Simulation summary

1. F-decorated O vacancy near the interface of amorphous ZrO2 on amorphous Al2O3, d_int = 5.2 Å (in a-Al2O3, from interface #1): DFT-r2SCAN (remark: one site in one model; a nearby site is lower; a lower state of another sort isn't counted; a lower structure may be missing; not checked against measurements) F dissociation energy to interstitial F 5.5 Å into a-Al2O3, EF at the VBM of a-ZrO2 3.98 eV